First-principles data

PBE+D3 gives PbAl2BaO6 (R32, #155) (at 12 GPa) a theoretical band gap of 0.00 eV. SevenNet-0 (machine-learned potential) gives Al4Ni3Co (Im-3m, #229) (+1% biaxial strain in the (001) plane, other dimensions held) a total energy per atom referenced to zero strain of 2.553 meV/atom and an average in-plane normal stress (+ tensile, − compressive) of 3.288 GPa.